First-principles data

Formula & Symmetry & Theory & Remark & ΔEf [eV/atom] \\
\hline
Hf2Ti2CN & Pm & DFT-PBEsol & doubtful: it includes the strain energy of another functional's geometry & -1.11 \\